Computed values

* In3GaAs2Sb2 (Pmm2): DFT-PBEsol lowest zone-center optical phonon frequency (negative if imaginary) 36.71 cm^-1
* Nb2In (I4/mmm): DFT-HSE06 lowest zone-center optical phonon frequency (negative if imaginary) 152.2 cm^-1
* TiGeSe4O12 (P-1): MACE-MPA-0 (machine-learned potential) lowest zone-center optical phonon frequency (negative if imaginary) 62.88 cm^-1
* Sn6Pb2O (P-3m1): PET-MAD-S 1.6 (machine-learned potential) lowest zone-center optical phonon frequency (negative if imaginary) -244.9 cm^-1